DFT results

[VO2F2(OH)]2− in water, trig. bipyramidal, 2S + 1 = 1 by B3LYP-D4/C-PCM with no outer waters -> shortest vanadium–fluorine bond length 1.902 Å, max. V-F bond distance 1.932 Å, V–O_oxo distance 1.641 Å, V–OH bond length 1.929 Å
[VOF2(HF)(H2O)2]⁺ dissolved in water, singlet state, distorted octahedral geometry by B3LYP-D4/C-PCM with no outer waters -> shortest vanadium–fluorine bond length 1.747 Å, max. V-F bond distance 1.753 Å, bond length from V to HF 2.504 Å, V–O_oxo distance 1.546 Å, r_min(V–O_water) 2.007 Å, longest V–OH2 bond length 2.046 Å
neutral complex [VF4(H2O)2] in water, octahedral, one unpaired electron by B3LYP-D4/C-PCM with no outer waters -> shortest vanadium–fluorine bond length 1.769 Å, max. V-F bond distance 1.797 Å, distance between vanadium and the coordinated water oxygen 2.148 Å